Relaxed structures from a DFT study of C on P's site at the In core of the 90° Shockley partial in InP (F-43m)

They can include metastable forms and reference structures, such as a clean host or a free molecule. Learned potentials proposed many of the starting structures, and made any amorphous part.

The defect in the dipole's cell (CIn288P287, charge -1), relaxed in r2SCAN:
576
Lattice="20.4103 -20.5032 0.021 22.9027 20.5032 -0.0398 0 0 16.707" pbc="T T T"
P 11.421 -10.656 0.022
P 21.137 -7.259 0.004
P 28.303 -7.269 0.001
In 8.96 -6.351 0.019
In 23.545 -6.396 0
In 30.703 -6.439 0.023
In 16.33 -6.337 0.017
P 30.781 -3.87 0.009
P 37.692 -3.932 -0.001
P 8.868 -3.799 0.015
P 16.481 -3.786 0.029
P 23.694 -3.836 -0.003
In 3.967 -2.977 0.005
P 19.29 -0.441 0.042
In 1.11 0.429 0.002
In 8.21 0.403 0.036
In 21.696 0.435 0.002
P 36.875 2.94 -0.007
P 15.013 3.034 0.006
P 22.054 2.981 -0.006
In 17.368 3.88 0.023
In 24.467 3.858 -0.01
P 17.441 6.43 0.007
P 24.593 6.416 -0.005
P 31.883 6.366 0.039
In 19.827 7.271 -0.001
In 27.012 7.266 0.001
In 34.306 7.265 -0.006
P 12.649 9.78 -0.015
P 19.841 9.826 0.004
P 27.054 9.828 -0.005
In 15.042 10.617 0.032
In 22.234 10.689 -0.009
In 29.474 10.692 0.008
P 22.183 13.249 -0.015
P 29.447 13.254 -0.015
In 17.39 14.021 -0.004
In 24.588 14.105 -0.021
In 19.637 17.494 -0.032
P 3.534 -0.439 0.066
In 31.861 3.786 0.113
P 15.005 13.169 0.087
In 33.182 -3.091 0.288
In 14.719 0.487 0.45
P 33.928 -0.617 0.901
In 12.111 0.585 1.461
P 36.001 -0.628 1.742
P 12.841 -3.648 1.919
In 12.7 -6.221 2.023
P 30.045 -0.499 2.006
In 25.365 0.444 1.992
In 40.846 0.451 2.039
P 11.438 3.03 2.011
In 6.762 3.889 2.034
In 9.069 7.274 2.03
In 23.225 17.512 2.048
P 22.839 20.059 2.045
P 17.622 -17.503 2.088
In 20.035 -16.643 2.094
P 19.91 -14.089 2.092
P 27.084 -14.065 2.067
In 15.029 -13.253 2.097
In 22.32 -13.24 2.091
P 15.037 -10.675 2.092
P 22.285 -10.683 2.088
P 29.448 -10.685 2.077
In 31.861 -9.911 2.088
In 17.463 -9.804 2.094
In 24.685 -9.822 2.088
In 10.224 -9.735 2.114
P 31.845 -7.369 2.093
P 24.72 -7.266 2.086
P 17.519 -7.241 2.1
P 10.256 -7.148 2.1
In 19.945 -6.388 2.093
In 27.119 -6.424 2.085
P 27.227 -3.865 2.076
P 5.225 -3.813 2.105
P 20.093 -3.834 2.098
In 36.512 -3.143 2.102
In 22.512 -2.968 2.081
In 29.621 -3.042 2.094
In 7.655 -2.913 2.139
In 15.402 -2.585 2.06
C 15.86 -0.418 2.141
P 22.927 -0.427 2.059
In 17.928 0.282 2.106
In 4.794 0.429 2.129
P 18.47 2.876 2.079
P 4.394 2.976 2.07
P 25.7 2.991 2.063
In 35.541 3.728 2.08
In 20.839 3.808 2.083
In 28.153 3.826 2.073
In 13.808 3.924 2.051
P 35.507 6.326 2.068
P 20.99 6.379 2.085
P 28.243 6.395 2.082
P 13.844 6.464 2.081
In 16.247 7.253 2.094
In 23.386 7.263 2.084
In 30.676 7.25 2.131
P 16.245 9.803 2.115
P 23.432 9.828 2.082
P 30.714 9.833 2.095
In 18.635 10.656 2.093
In 25.842 10.694 2.081
P 18.585 13.212 2.094
P 25.812 13.257 2.071
In 20.97 14.084 2.076
In 28.23 14.13 2.076
P 20.837 16.642 2.057
In 34.225 -6.546 2.222
P 7.246 -0.375 2.252
P 33.03 2.887 2.25
P 34.165 -4.005 2.409
In 32.347 0.418 2.65
P 12.365 -0.418 3.865
In 14.852 0.297 3.976
In 28.821 0.427 4.039
In 37.082 0.43 3.992
P 13.865 -7.158 4.143
In 11.669 -2.866 4.059
P 26.436 -0.439 4.128
P 39.561 -0.436 4.056
In 1.137 0.435 4.15
P 14.939 2.917 4.101
P 36.846 2.974 4.149
P 7.884 3.095 4.141
In 17.309 3.81 4.133
In 39.287 3.845 4.13
In 10.277 3.929 4.101
P 10.258 6.475 4.12
P 24.438 16.65 4.141
In 19.637 17.526 4.133
P 21.227 -17.517 4.18
In 23.631 -16.661 4.183
P 16.274 -14.098 4.179
P 23.506 -14.107 4.179
In 25.904 -13.254 4.172
In 18.696 -13.237 4.178
P 11.424 -10.667 4.192
P 18.675 -10.678 4.176
P 25.854 -10.701 4.175
In 28.252 -9.877 4.17
In 21.09 -9.826 4.176
In 13.837 -9.74 4.168
P 21.14 -7.269 4.174
P 28.249 -7.333 4.175
In 30.661 -6.6 4.188
In 23.543 -6.401 4.173
In 16.307 -6.307 4.163
In 9.039 -6.225 4.188
P 30.642 -4.074 4.166
P 37.702 -3.905 4.204
P 23.686 -3.845 4.166
P 16.429 -3.747 4.159
P 9.077 -3.624 4.195
In 3.942 -2.988 4.183
In 18.897 -2.952 4.193
In 26.087 -2.986 4.161
P 3.54 -0.445 4.172
P 19.288 -0.42 4.186
In 21.72 0.431 4.155
P 29.352 2.948 4.183
P 22.069 2.98 4.161
In 24.483 3.85 4.152
P 17.409 6.376 4.177
P 24.61 6.415 4.164
P 31.879 6.357 4.242
In 19.798 7.239 4.169
In 12.66 7.273 4.169
In 27.027 7.28 4.165
In 34.309 7.25 4.162
P 12.642 9.817 4.175
P 19.828 9.799 4.176
P 27.08 9.85 4.164
In 15.05 10.606 4.211
In 22.221 10.673 4.17
In 29.502 10.738 4.173
P 22.175 13.233 4.163
P 29.514 13.319 4.157
In 17.393 14.04 4.188
In 24.577 14.094 4.156
In 31.844 3.777 4.331
P 15.026 13.148 4.265
In 8.398 0.576 4.377
In 32.926 -3.127 4.489
P 32.249 -0.636 5.127
In 10.893 0.576 5.652
P 30.17 -0.633 5.949
P 36.119 -0.501 6.137
In 40.817 0.436 6.147
P 17.521 -7.23 6.241
In 29.583 -3.129 6.239
P 22.921 -0.43 6.242
In 25.331 0.459 6.238
P 11.434 3.036 6.173
P 18.476 2.969 6.246
In 13.839 3.811 6.196
In 20.874 3.831 6.246
In 28.118 3.854 6.243
P 13.839 6.382 6.232
In 9.069 7.269 6.22
P 25.805 13.244 6.242
In 20.971 14.091 6.248
In 28.221 14.109 6.238
P 20.833 16.653 6.225
In 23.222 17.524 6.226
P 22.848 20.075 6.192
P 17.598 -17.514 6.261
In 20.018 -16.657 6.266
P 19.9 -14.099 6.269
P 27.083 -14.07 6.274
In 15.071 -13.209 6.266
In 22.312 -13.25 6.268
P 22.276 -10.691 6.267
P 29.45 -10.685 6.261
P 15.051 -10.644 6.252
In 31.856 -9.888 6.289
In 10.219 -9.756 6.279
In 17.476 -9.79 6.258
In 24.676 -9.83 6.26
P 24.707 -7.276 6.264
P 31.845 -7.345 6.3
P 10.236 -7.172 6.276
In 27.108 -6.452 6.266
In 19.951 -6.398 6.26
In 12.678 -6.28 6.259
P 27.19 -3.897 6.262
P 5.205 -3.841 6.261
P 20.112 -3.848 6.259
P 12.751 -3.704 6.258
In 36.505 -3.051 6.276
In 22.527 -2.971 6.257
In 7.622 -2.919 6.257
In 15.265 -2.887 6.287
P 7.003 -0.431 6.307
P 15.642 -0.353 6.349
In 4.634 0.423 6.293
In 18.106 0.414 6.298
P 4.384 2.982 6.257
P 25.679 3.002 6.251
In 6.764 3.881 6.254
In 35.634 3.851 6.278
P 20.997 6.396 6.257
P 28.229 6.415 6.261
P 35.555 6.411 6.253
In 16.228 7.228 6.265
In 23.397 7.263 6.251
In 30.66 7.271 6.306
P 16.241 9.783 6.296
P 23.433 9.825 6.255
P 30.702 9.844 6.269
In 18.632 10.639 6.264
In 25.844 10.683 6.251
P 18.592 13.195 6.266
In 34.236 -6.536 6.368
P 33.215 2.942 6.431
P 34.189 -3.989 6.485
In 33.838 0.465 6.821
P 10.577 -0.436 8.03
In 11.282 -2.902 8.248
In 29.113 0.435 8.191
In 37.356 0.406 8.17
In 25.896 -13.205 8.346
In 28.278 -9.825 8.347
P 13.896 -7.223 8.324
In 16.336 -6.382 8.346
P 16.484 -3.831 8.342
P 23.695 -3.835 8.349
In 18.93 -2.982 8.35
In 26.099 -2.96 8.343
P 39.742 -0.452 8.28
P 19.356 -0.449 8.344
P 26.627 -0.429 8.254
In 21.756 0.439 8.327
P 36.874 2.94 8.346
P 7.936 2.98 8.323
P 22.066 2.988 8.341
P 29.385 2.977 8.31
P 15.002 3.102 8.333
In 10.301 3.886 8.274
In 17.378 3.889 8.34
In 24.479 3.863 8.339
In 39.289 3.859 8.323
P 10.256 6.436 8.301
P 24.597 6.419 8.347
In 12.664 7.227 8.318
In 19.829 7.276 8.347
In 34.304 7.259 8.346
P 12.651 9.775 8.338
P 27.054 9.828 8.347
In 22.235 10.691 8.343
P 22.184 13.251 8.338
P 29.443 13.251 8.338
In 17.391 14.021 8.349
In 24.589 14.106 8.331
P 24.455 16.663 8.314
In 19.637 17.494 8.322
P 21.216 -17.518 8.357
In 23.618 -16.659 8.36
P 16.277 -14.085 8.359
P 23.51 -14.099 8.357
In 18.698 -13.227 8.358
P 11.417 -10.662 8.374
P 18.67 -10.666 8.352
P 25.872 -10.654 8.35
In 13.844 -9.789 8.35
In 21.089 -9.82 8.355
P 21.136 -7.261 8.355
P 28.302 -7.268 8.356
In 8.956 -6.36 8.366
In 23.544 -6.396 8.353
In 30.703 -6.44 8.378
P 30.781 -3.87 8.364
P 37.692 -3.932 8.352
P 8.857 -3.807 8.365
In 3.967 -2.976 8.358
P 3.534 -0.438 8.415
In 1.11 0.429 8.354
In 8.19 0.404 8.385
P 17.441 6.436 8.356
P 31.881 6.363 8.391
In 27.016 7.267 8.353
P 19.841 9.83 8.357
In 15.042 10.615 8.384
In 29.473 10.689 8.36
P 15.006 13.167 8.441
In 14.551 0.585 8.512
In 31.86 3.784 8.465
In 33.182 -3.091 8.642
P 33.927 -0.617 9.255
In 12.072 0.588 9.81
P 36 -0.629 10.096
P 12.757 -3.714 10.28
In 25.378 0.445 10.345
P 17.621 -17.503 10.442
In 20.034 -16.642 10.447
P 19.908 -14.087 10.446
P 27.084 -14.063 10.42
In 22.319 -13.24 10.444
P 15.035 -10.681 10.446
P 22.284 -10.683 10.441
P 29.449 -10.684 10.431
In 31.864 -9.917 10.443
In 17.463 -9.814 10.447
In 24.684 -9.821 10.442
P 31.847 -7.374 10.447
P 24.718 -7.265 10.44
In 19.944 -6.401 10.446
In 27.118 -6.423 10.439
In 12.678 -6.289 10.381
P 27.227 -3.863 10.43
P 20.1 -3.843 10.45
In 22.521 -2.966 10.434
In 29.622 -3.041 10.448
In 15.285 -2.92 10.412
P 30.039 -0.497 10.361
P 22.94 -0.425 10.412
In 40.847 0.451 10.392
P 4.392 2.976 10.423
P 11.428 3.03 10.365
P 18.502 2.98 10.437
P 25.703 2.993 10.417
In 35.54 3.726 10.433
In 20.893 3.848 10.437
In 28.156 3.825 10.427
In 6.759 3.892 10.385
In 13.791 3.928 10.402
P 35.505 6.322 10.422
P 21.003 6.408 10.439
P 28.241 6.393 10.435
P 13.842 6.465 10.436
In 9.069 7.275 10.383
In 16.246 7.251 10.447
In 23.401 7.278 10.438
P 23.436 9.839 10.436
P 30.706 9.825 10.449
In 18.634 10.656 10.447
In 25.846 10.699 10.435
P 18.585 13.212 10.448
P 25.813 13.261 10.425
In 20.971 14.085 10.429
In 28.231 14.131 10.429
P 20.837 16.642 10.411
In 23.226 17.513 10.402
P 22.84 20.06 10.399
In 15.028 -13.258 10.451
In 10.216 -9.755 10.468
P 10.234 -7.171 10.454
P 17.516 -7.25 10.451
P 5.225 -3.813 10.458
In 36.512 -3.143 10.455
In 7.653 -2.912 10.492
P 15.893 -0.431 10.471
In 4.786 0.429 10.483
In 18.269 0.421 10.461
In 30.674 7.244 10.485
P 16.245 9.801 10.469
In 34.225 -6.548 10.576
P 7.238 -0.375 10.604
P 33.028 2.885 10.603
P 34.165 -4.007 10.763
In 32.343 0.417 11.002
P 12.327 -0.42 12.205
In 37.082 0.43 12.346
In 11.658 -2.883 12.446
P 39.562 -0.436 12.409
In 28.818 0.427 12.397
P 21.226 -17.516 12.533
In 23.63 -16.661 12.537
P 16.274 -14.098 12.534
P 23.506 -14.106 12.532
In 25.903 -13.254 12.525
In 18.695 -13.236 12.534
P 11.421 -10.674 12.548
P 18.672 -10.675 12.536
P 25.853 -10.7 12.527
In 28.251 -9.876 12.523
In 13.835 -9.757 12.525
In 21.09 -9.828 12.53
P 21.139 -7.271 12.529
P 28.248 -7.333 12.528
P 13.863 -7.176 12.504
In 30.662 -6.6 12.54
In 16.314 -6.353 12.539
In 23.542 -6.4 12.527
In 9.036 -6.23 12.548
P 30.641 -4.074 12.519
P 16.433 -3.794 12.545
P 23.687 -3.844 12.521
In 3.943 -2.988 12.538
In 18.9 -2.963 12.532
In 26.089 -2.985 12.516
P 3.539 -0.445 12.529
P 26.431 -0.436 12.491
In 1.136 0.436 12.504
In 21.78 0.434 12.534
P 29.35 2.947 12.539
P 14.925 2.966 12.479
P 22.081 2.986 12.521
P 36.846 2.973 12.503
P 7.878 3.101 12.495
In 17.313 3.82 12.526
In 39.287 3.845 12.484
In 10.272 3.932 12.463
In 24.495 3.855 12.51
P 17.407 6.383 12.535
P 24.614 6.419 12.519
P 10.258 6.476 12.473
In 19.8 7.243 12.528
In 34.307 7.244 12.517
In 12.662 7.264 12.533
In 27.031 7.282 12.52
P 12.644 9.81 12.532
P 19.827 9.802 12.531
P 27.08 9.851 12.518
In 22.221 10.675 12.525
In 29.502 10.737 12.529
P 22.175 13.234 12.517
P 29.512 13.318 12.512
In 17.393 14.039 12.542
In 24.577 14.094 12.511
P 24.439 16.65 12.495
In 19.637 17.526 12.487
P 37.702 -3.906 12.557
P 9.071 -3.626 12.551
P 19.354 -0.432 12.59
In 14.722 0.394 12.579
P 31.877 6.354 12.597
In 15.05 10.603 12.566
P 15.026 13.146 12.618
In 8.371 0.582 12.733
In 31.843 3.775 12.686
In 32.926 -3.127 12.842
P 32.248 -0.636 13.48
In 10.857 0.581 14.007
P 30.17 -0.634 14.304
P 36.119 -0.501 14.491
In 40.818 0.436 14.5
P 11.43 3.033 14.528
P 22.847 20.074 14.547
P 17.598 -17.514 14.615
In 20.018 -16.657 14.62
P 19.9 -14.099 14.624
P 27.082 -14.069 14.628
In 15.071 -13.21 14.623
In 22.312 -13.25 14.622
P 22.276 -10.691 14.622
P 29.45 -10.685 14.614
P 15.052 -10.645 14.612
In 31.855 -9.888 14.642
In 10.219 -9.755 14.635
In 17.476 -9.789 14.624
In 24.676 -9.83 14.613
P 24.707 -7.276 14.617
P 10.237 -7.171 14.633
P 17.521 -7.229 14.627
In 27.108 -6.452 14.619
In 19.951 -6.398 14.617
In 12.679 -6.282 14.618
P 27.19 -3.897 14.616
P 5.207 -3.841 14.617
P 20.112 -3.848 14.605
P 12.754 -3.705 14.627
In 29.582 -3.129 14.593
In 36.505 -3.051 14.629
In 22.527 -2.971 14.612
In 7.625 -2.917 14.621
P 22.92 -0.429 14.638
In 25.33 0.459 14.609
P 4.383 2.982 14.611
P 18.474 2.966 14.62
P 25.679 3.002 14.612
In 13.837 3.803 14.609
In 20.873 3.829 14.607
In 6.762 3.882 14.612
In 28.118 3.855 14.6
In 35.634 3.851 14.633
P 13.839 6.375 14.602
P 20.997 6.394 14.613
P 28.229 6.415 14.617
P 35.555 6.411 14.608
In 16.226 7.227 14.629
In 9.069 7.269 14.576
In 23.397 7.262 14.606
P 23.433 9.825 14.61
P 30.702 9.844 14.624
In 18.631 10.638 14.621
In 25.844 10.683 14.606
P 18.592 13.194 14.62
P 25.805 13.244 14.597
In 20.97 14.091 14.602
In 28.221 14.11 14.595
P 20.832 16.652 14.579
In 23.222 17.523 14.58
P 31.845 -7.344 14.653
In 34.235 -6.536 14.721
In 15.269 -2.893 14.666
P 7.001 -0.43 14.672
In 4.632 0.423 14.652
In 18.103 0.411 14.672
In 30.66 7.271 14.661
P 16.24 9.782 14.652
P 34.189 -3.989 14.839
P 15.641 -0.361 14.825
P 33.215 2.942 14.785
In 33.838 0.465 15.175
P 10.601 -0.428 16.385
In 29.115 0.435 16.547
In 37.356 0.407 16.524
In 11.302 -2.895 16.643
P 39.742 -0.452 16.633
P 26.631 -0.431 16.616
In 10.302 3.884 16.636
P 21.217 -17.519 16.71
In 23.618 -16.659 16.715
P 16.278 -14.085 16.715
P 23.51 -14.099 16.71
In 18.699 -13.228 16.714
In 25.897 -13.205 16.701
P 18.673 -10.667 16.712
P 25.872 -10.655 16.703
In 13.846 -9.776 16.707
In 21.09 -9.817 16.71
In 28.278 -9.825 16.7
P 13.9 -7.209 16.684
In 18.929 -2.974 16.691
In 26.097 -2.961 16.698
P 7.936 2.979 16.677
P 29.386 2.977 16.666
In 39.29 3.859 16.678
P 10.256 6.435 16.655
In 12.661 7.233 16.68
P 24.455 16.662 16.668
